When a (11-20)-oriented surface of La2ZnCrO6 (space group R-3) (8.3 Å thick film) is calculated with HSE06, the largest local magnetic moment (spin contribution) is 1.750 Bohr magnetons.

We ran PBEsol+DMFT on FeB4 (space group P63/mmc) and found that its long-time d-shell moment in the paramagnet (maximum over sites) is 0.353 Bohr magnetons and its largest instantaneous d-electron local moment is 1.700 Bohr magnetons.

We ran HSE06 on a (010)-oriented surface of ordered In0.5Ga0.5S (space group P21/m) (9.2 Å thick film) and found that its calculated band-gap energy is 1.86 eV.

We ran rVV10 on a Co dopant on a Pt site (Co_Pt) in Pt2B (space group P63/mmc) (1 out of 16) and found that its substitution energy is 0.47 eV.